Computed values

We ran at 0 K, r2SCAN+rVV10 on rhombohedral CsGeBr3 (space group R3m) and found that its max. clamped EO coefficient rij is 46.82 pm/V, its maximum n³r (clamped) is 533.1 pm/V and its best-direction ratio of clamped n³r to the dielectric constant along the field is 37.78 pm/V.

We ran r2SCAN+rVV10 on Zr5Sn2C3 (space group R-3m) and found that its cell volume per atom is 16.9 Å³/atom.

We ran r2SCAN+rVV10 on Cs2AgAuCl6 (space group I4/mmm) and found that its frequency of the lowest-lying optic mode at the zone centre is 46 cm^-1, its max. Gamma-point phonon frequency (incl. LO/TO splitting) is 328 cm^-1 and its average frequency of the IR-active modes is 73 cm^-1.

When Rb2ScReO6 (space group Fm-3m) is calculated with r2SCAN, the cell volume per atom is 13.2 Å³/atom.

When potassium dichloroiodate (space group Pbca) is calculated with r2SCAN, the lowest direct bandgap of the r²SCAN bands used as model input is 2.82 eV.

When magnesium hexafluorostannate (space group R-3) is calculated with r2SCAN+rVV10, the ΔEf is -3.21 eV/atom.

When Sr4H4I3Br (space group P4mm) is calculated with r2SCAN, the electronic contribution to the dielectric constant from r2SCAN is 3.97.

We ran r2SCAN on copper(III) fluoride (space group R-3c) and found that its ΔEf is -1.65 eV/atom.